First-principles data

| Formula | Symmetry | Case | Theory | True shear stress (at 38.5% shear strain) [GPa] | True shear stress (at 40.2% shear strain) [GPa] | True shear stress (at 42% shear strain) [GPa] |
|---|---|---|---|---|---|---|
| indium phosphide (InP) | F-43m | ordered alloy with Mg substituting for 1 of 8 In atoms, neutral In7MgP8 cell of symmetry F-43m, in shear on (111) along [11-2], other stresses relaxed | RPBE | 3.71 | 3.64 | 3.51 |